- single bromine atom substituted into the aluminum lattice 4.7 Å beneath the (111) face: r²SCAN+rVV10 on rescaled rev-vdW-DF2 geometries (remark: the same calculation in rev-vdW-DF2 missed its lab check on pure metals) substitution energy (Br taken from gaseous HBr minus ½ H2, Al returned to solid Al) 2.54 eV